Simulation summary

Crystal & Symmetry & System & Theory & Lowest zone-center optical phonon frequency (negative if imaginary) [cm-1] \\
\hline
W$_2$GaC & R3m & - & MACE-MPA-0 (machine-learned potential) & 84.84 \\
Ti$_3$Cu$_4$ & I4/mmm & - & r²SCAN & 116.7 \\
Li$_2$MgCdBiSb & Pmm2 & +3.6% shear strain between [001] and [100] & r²SCAN & 50.82 \\
Cu2Ga2STe3 & C2 & +1% biaxial strain in the (001) plane & GGA-PBEsol & 60.51 \\
AgAlO2 & Pna21 & -2.4% biaxial strain in the (001) plane & GGA-PBEsol & 51.34 \\
GaAlNP & Pmn21 & - & GGA-PBEsol & 87.95 \\
Ge$_3$In$_2$S$_6$ & R3m & - & rVV10 & 28.33 \\
Ga2Al2Te5Se & Cm & - & rVV10 & 33.19 \\